Computed values

| Formula | Space group | Case | Method | Result |
|---|---|---|---|---|
| cubic calcium hexafluorozirconate | Fm-3m | - | SCAN | total magnetic moment per atom 0.0 μ_B/atom |
| orthorhombic FeB2 (iron diboride) | Pmmn | double counting: fixed, bands: pbesol, kelvin: 600 | PBEsol+DMFT at 600 K with a fixed double counting | DMFT magnetic-ion character of the band-edge states (lesser of the two edge values, 0 if there is no gap or a broad band defines it) 0.00 % |
| La4Ti5TcO18 | P-3 | - | HSE06 | maximum local magnetic moment 1.65 μB; spontaneous magnetization 0.00 T |
| hexagonal Ti2TaC | P6_3/mmc | - | r2SCAN | volume 14 Å³/atom |
| monoclinic LiGd4H3Br8 | Pm | - | r2SCAN | volume 24 Å³/atom |
| rhombohedral NbMoO2 | R-3m | - | r2SCAN | volume 12 Å³/atom |
| Zn2InMoO5 | R3m | - | r²SCAN+U | volume 13 Å³/atom |
| monoclinic KCaGd2Y3O5Cl6 | Cm | - | HSE06 | theoretical direct band gap 1.11 eV; density ρ 3.74 g/cc; signed distance to the hull of all other phases (positive above) 50 meV per atom |
| trigonal Au2Sc2SnS4 | P3m1 | - | r²SCAN+rVV10 | volume 22 Å³/atom |
| monoclinic Y2MoO7 | P2_1/c | - | r²SCAN+rVV10 | formation energy from the elements -2.9 eV atom⁻¹ |
| triclinic CdOI2 | P-1 | - | r²SCAN+rVV10 | formation energy from the elements -0.7 eV atom⁻¹ |
| CaSc3O5 | Cmcm | (132) surface | r2SCAN | surface energy 1.2 J m-2 |
| tetragonal ZrSn2O4 | P4/mmm | - | HSE06 | theoretical direct band gap 2.66 eV; theoretical band gap including spin-orbit coupling 2.66 eV |
| SmBe2ScS5 | P-4m2 | - | r²SCAN+rVV10 | volume 18 Å³/atom |
| hexagonal Mg2FeO3(OH)2 | P6_3/mmc | - | r²SCAN+rVV10 | density ρ 3.42 g/cc; signed distance to the hull of all other phases (positive above) 29 meV per atom; energy of cohesion 4.72 eV atom⁻¹ |
| triclinic Be2Al4GeSiN8 | P1 | - | r2SCAN | volume 10 Å³/atom |